compound & symmetry & method & lowest q = 0 optical phonon frequency ν_opt (minus sign if imaginary) [1/cm] \\
\hline
trigonal Au1 In2 Ni2 & P3m1, No. 156 & GGA-PBEsol & 87.41 \\